Within HSE06+D3, a neutral missing sulfur atom in BiScS₃ (Pnma, #62) (S-rich) is found to have a defect formation energy of 2.52 eV. A neutral Se vacancy in Ac3AsSe3 (R3c) (Se-rich) was studied in r²SCAN, where its defect formation energy equals 4.58 eV. A neutral missing zinc atom in HgZnTe₂ (I4̄2d, #122) (Zn-rich) was studied in r2SCAN+rVV10, where its defect formation energy equals 1.95 eV. Within r²SCAN, a neutral missing oxygen atom in La₇Sc₈ThO₂₄ (P1, #1) (O-rich) is found to have a defect formation energy of 6.41 eV. A neutral missing bromine atom in Ca₂YAgAsBr₅ (P3m1, #156) (Br-rich) was studied in r2SCAN+rVV10, where its defect formation energy equals 2.36 eV. Within r²SCAN, a neutral missing oxygen atom in Sr₂Pa₂O₇ (P2₁, #4) (O-rich) is found to have a defect formation energy of 5.65 eV. A neutral missing oxygen atom in In₂Ge₂O₇ (indium germanate) (Fd3̄m, #227) (O-rich) was studied in r²SCAN, where its defect formation energy equals 4.44 eV. A neutral V vacancy in Mg3VS4 (R-3m) (V-rich) was studied in r2SCAN+rVV10, where its defect formation energy equals 1.89 eV. A neutral Fe vacancy in LaFeGe2 (P-1) (Fe-rich) was studied in r²SCAN, where its defect formation energy equals 0.12 eV. A neutral O vacancy in In2VO4(AsO4) (Amm2) (O-rich) was studied in r²SCAN, where its defect formation energy equals 2.32 eV. Within r2SCAN+rVV10, a neutral missing tellurium atom in LiBiTe₂ (R3̄m, #166) (Te-rich) is found to have a defect formation energy of 1.94 eV. A neutral N vacancy in ScTi4N6 (Cmcm) (N-rich) was studied in r²SCAN, where its defect formation energy equals 2.79 eV. Within r²SCAN, a neutral Ag vacancy in Ag3Ge5As4P2 (I-42m) (Ag-rich) is found to have a defect formation energy of 0.84 eV. Within r2SCAN+rVV10, a neutral missing tellurium atom in RuTeSe (P2₁3, #198) (Te-rich) is found to have a defect formation energy of 4.12 eV. Within r²SCAN, a neutral Hf vacancy in Hf2Sb (C2/m) (Hf-rich) is found to have a defect formation energy of 2.06 eV. Within r2SCAN+U, a neutral O vacancy in HfMo2O8 (P-31c) (O-rich) is found to have a defect formation energy of 3.92 eV. Within r²SCAN, a neutral O vacancy in Y4TiGe3O14 (R-3m) (O-rich) is found to have a defect formation energy of 5.30 eV. Within r²SCAN, a neutral N vacancy in TmHfN2 (Fd-3m) (N-rich) is found to have a defect formation energy of 4.57 eV. A neutral missing selenium atom in Sr₁₀As₂Se₇ (Pnnm, #58) (Se-rich) was studied in r²SCAN, where its defect formation energy equals 5.05 eV. Within r²SCAN, a neutral missing oxygen atom in YAuO₃ (Pbcm, #57) (O-rich) is found to have a defect formation energy of 1.93 eV. A neutral missing indium atom in InTi₄N₅ (P3̄1m, #162) (In-rich) was studied in r²SCAN, where its defect formation energy equals 0.52 eV. Within HSE06+D3, a neutral Se vacancy in CaHfGe2Se6 (R3) (Se-rich) is found to have a defect formation energy of 2.16 eV. A neutral missing nitrogen atom in Mn₄VN₅ (I4̄, #82) (N-rich) was studied in r²SCAN, where its defect formation energy equals 1.43 eV. A neutral missing nitrogen atom in LiHf₂N₃ (P3̄m1, #164) (N-rich) was studied in r²SCAN, where its defect formation energy equals 4.36 eV.